| formula | space group | theory | calculated smallest direct gap [eV] |
|---|---|---|---|
| orthorhombic In5P4As | Imm2, No. 44 | HSE06@PBE | 0.824 |